Crystal; Space group; Theory; Result
Mg2Sn5S5Se2; No. 160; r2SCAN; "unit-cell edge length a 4.023 Å; length of lattice vector c 70.18 Å; mass density 4.865 g/cc; mean NN distance 2.832 Å; smallest first-neighbour distance of tin 2.883 Å; longest Sn bond length in the first coordination shell 2.967 Å"
LaMgGa; P63/mmc; r2SCAN; electronic DOS in a window of about ±0.2 eV centered on the Fermi energy 0.564 states/eV per atom